Computed values

Task: estimate the r2SCAN result for AuGaSn (P4/nmm).
Answer: NN Au–Ga separation 2.66 Å and NN Au–Sn separation 2.91 Å

Task: estimate the r²SCAN+U result for GdYb2VO6 (No. 12).
Answer: NN V–O separation 1.94 Å, NN Gd–O separation 2.23 Å and NN Yb–O separation 2.30 Å

Task: estimate the r²SCAN+rVV10 result for Cd(O2)Cl2 (No. 12).
Answer: closest O–O contact distance 1.21 Å and NN Cd–Cl separation 2.64 Å

Task: estimate the r2SCAN result for BaSrZnN2 (No. 107).
Answer: NN Zn–N separation 1.82 Å, NN Sr–N separation 2.55 Å and NN Ba–N separation 2.62 Å